Calculated properties

Crystal	System	Method	Remark	Result
free-standing (101) slab of polar orthorhombic (Pca21) Hf0.5Zr0.5O2 with 8 cation layers	polar axis c, Hf and Zr in alternate planes, at -1.5% biaxial strain, with 1 × (OH⁻ added on the positive face and H⁺ added on the negative face) per 36 Å² cell	HSE06 on r2SCAN+rVV10 geometries	not checked against measurements	surface energy (mean of both faces, relative to the equally strained crystal and free H2O at 0 K) 1.1 J/m2; energy relative to the bulk monoclinic (P21/c) phase without strain and free H2O at 0 K 402.9 meV per cation; energy of the equally strained crystal that it was cut from relative to the bulk monoclinic (P21/c) phase without strain 85.2 meV per cation
free-standing (201) slab of antipolar orthorhombic (Pbca) ZrO2 with 5 cation layers	clean slab, indexed to a 10.1 × 5.3 × 5.1 Å bulk cell	PBEsol on r2SCAN+rVV10 geometries	not checked against measurements; it may have no barrier to the lower form; only metastable	surface energy (mean of both faces) 1.4 J/m2; energy relative to the bulk monoclinic (P21/c) phase 720.9 meV per cation; magnitude of the difference between its faces' vacuum levels 0.23 eV
free-standing (011) slab of polar orthorhombic (Pca21) HfO2 with 8 cation layers	polar axis c, in-plane lattice relaxed, with areas as cut, with 1 × (OH⁻ added on the positive face and H⁺ added on the negative face) per 37 Å² cell	one-shot HSE06 on r2SCAN+rVV10 orbitals and geometries	not checked against measurements	surface energy (mean of both faces, relative to the crystal and free H2O at 0 K) 1.1 J/m2; energy relative to the bulk monoclinic (P21/c) phase and free H2O at 0 K 390.9 meV per cation; energy of the crystal that it was cut from relative to the bulk monoclinic (P21/c) phase 71.9 meV per cation